{"compound": "CrMoW", "space_group": "P4/nmm", "method": "HSE06 hybrid DFT", "calculated energy gap [eV]": 0.00}
{"compound": "Ac4AsCd4O4P3", "space_group": "I4mm", "method": "DD-r²SCANH", "calculated energy gap [eV]": 2.14}
{"compound": "(010)-oriented AsMo2P3 surface", "space_group": "Cm", "system": "t_film = 9.4 Å", "method": "DFT-LDA", "calculated energy gap [eV]": 0.00}
{"compound": "Al3CoNi3", "space_group": "Imm2", "method": "BLYP", "calculated energy gap [eV]": 0.00}
{"compound": "(101)-oriented Mg2ScY3 surface", "space_group": "P4/mmm", "system": "t_film = 13.9 Å", "method": "DFT (PBEsol)", "calculated energy gap [eV]": 0.00}
{"compound": "Ca4Pt3Ag", "space_group": "R-3m", "system": "(10-10) surface, 5.7 Å film", "method": "r2SCAN meta-GGA", "calculated energy gap [eV]": 0.00}
{"compound": "HfSr2Te4", "space_group": "Pbam", "method": "HSE12s", "calculated energy gap [eV]": 1.01}
{"compound": "CsLi5Bi2", "space_group": "P3m1", "method": "DFT-LDA", "calculated energy gap [eV]": 0.00}
{"compound": "Ni3Si4", "space_group": "R-3m", "system": "(11-20) surface, 3.6 Å film", "method": "DFT (PBEsol)", "calculated energy gap [eV]": 0.00}
{"compound": "(010)-oriented Ag2Al2Cu surface", "space_group": "Imm2", "system": "t_film = 3.8 Å", "method": "r2SCAN meta-GGA", "calculated energy gap [eV]": 0.00}
{"compound": "(101)-oriented BaSr4Zn surface", "space_group": "P4/mmm", "system": "t_film = 11.6 Å", "method": "HISS", "calculated energy gap [eV]": 0.00}
{"compound": "(001)-oriented Cs2Po5 surface", "space_group": "C2/m", "system": "t_film = 15.9 Å", "method": "HSEsol", "calculated energy gap [eV]": 0.42}